Simulation summary

formula & case & theory & sum of Al atomic spin populations [electrons] & sum of C atomic spin populations [electrons] & sum of Mg atomic spin populations [electrons] & sum of O atomic spin populations [electrons] \\
\hline
α-aluminum(III) oxide & magnesium atom occupying an aluminum lattice site paired with a carbon atom occupying an aluminum lattice site, charge state -1, total spin 1/2, approximate point group C1 & DD-PBE0 on HSE06 geometries & 0.04 & 0.72 & 0.00 & 0.24 \\